Calculated properties

[PET-MAD-S 1.6 (machine-learned potential)] Pb2Sn2Se2TeS [P4/mmm]: energy of formation = -0.5 eV per atom
[DFT-PBE] ordered Ta0.25Nb0.75N [Pmm2]: volume = 11 Å³ per atom